## amorphous InGaZnO4 of low density (4.75 g/cm³), hydroxyl's O at interstitial H (charge -1; with two electrons trapped on metals)
HSE06 on r²SCAN geometries results
remark: such values missed their lab check; a learned potential made the glass; some sites may ionize in a larger cell; some sites aren't minima in HSE06; some sites include a lasting rearrangement of the glass; most sites are probably less stable than at charge +1
mean abs(C_Q) of ¹⁷O bonded to 1 In and 1 Zn (7 sites): 6.33 MHz
mean abs(C_Q) of ¹⁷O bonded to 1 In and 2 Zn (4 sites): 6.38 MHz